ordered Ba0.5Ca0.5As [No. 187]
functional: PBEsol
remark: without LO-TO splitting
highest-frequency Γ mode without LO–TO splitting: 224 1/cm

K2VCl3F [No. 71]
functional: PBEsol
remark: not the ground state; without LO-TO splitting
highest-frequency Γ mode without LO–TO splitting: 400 1/cm

V2Te3 [C2/m]
functional: rVV10
remark: without LO-TO splitting
highest-frequency Γ mode without LO–TO splitting: 285 1/cm

La6P5S [C2/m]
functional: PBEsol
remark: without LO-TO splitting
highest-frequency Γ mode without LO–TO splitting: 273 1/cm

TiNb2N3 [P-6m2]
functional: SevenNet-0 (machine-learned potential)
remark: without LO-TO splitting
highest-frequency Γ mode without LO–TO splitting: 649 1/cm

CsBeF3 [No. 19]
functional: PET-MAD-S 1.6 (machine-learned potential)
remark: doubtful; without LO-TO splitting
highest-frequency Γ mode without LO–TO splitting: 920 1/cm

Sc2SnO2 [No. 139]
functional: rVV10
remark: without LO-TO splitting
highest-frequency Γ mode without LO–TO splitting: 597 1/cm

FePdP [No. 129]
functional: SevenNet-l3i5 (machine-learned potential)
remark: without LO-TO splitting
highest-frequency Γ mode without LO–TO splitting: 412 1/cm

Sn2Ge3C [No. 44]
functional: LDA
remark: without LO-TO splitting
highest-frequency Γ mode without LO–TO splitting: 642 1/cm

Sr2YS3 [No. 164]
functional: SevenNet-0 (machine-learned potential)
remark: without LO-TO splitting
highest-frequency Γ mode without LO–TO splitting: 246 1/cm

Sc5SnBi4 [No. 87]
functional: PBEsol
remark: without LO-TO splitting
highest-frequency Γ mode without LO–TO splitting: 205 1/cm

Ca3Mg4Y2 [No. 164]
functional: PET-OMAD-S (machine-learned potential)
remark: without LO-TO splitting
highest-frequency Γ mode without LO–TO splitting: 215 1/cm

TiMnSb [No. 62]
functional: PET-OMat-S (machine-learned potential)
remark: without LO-TO splitting
highest-frequency Γ mode without LO–TO splitting: 259 1/cm

Cs2CdGeTe4 [No. 121]
functional: PBEsol
remark: without LO-TO splitting
highest-frequency Γ mode without LO–TO splitting: 219 1/cm

W7Ag [No. 65]
functional: PET-MAD-S 1.6 (machine-learned potential)
remark: without LO-TO splitting
highest-frequency Γ mode without LO–TO splitting: 205 1/cm

WRh5 [No. 38]
functional: PBEsol
remark: without LO-TO splitting
highest-frequency Γ mode without LO–TO splitting: 249 1/cm